{"compound": "monoclinic hafnia", "system": "interstitial H complexed with interstitial F, total spin moment of 0 μB in the 0 charge state and 1 μB in the -1 charge state", "method": "r²SCAN", "remark": "one charge is never the lowest (negative U); one charge would lose its carrier to a band; such energies were too low in their lab check", "vertical absorption energy for exciting an electron from the defect at charge -1 to the conduction band [eV]": 0.59}